Q: What does r2SCANh give for La₂NiGeO₆ (C2/m, #12) (remark: not the ground state)?
A: The calculated widest gap in the density of states around EF is 3.846 eV, the calculated occupied-unoccupied gap is 3.846 eV and the highest spin magnetic moment among all atomic sites is 1.724 μ_B.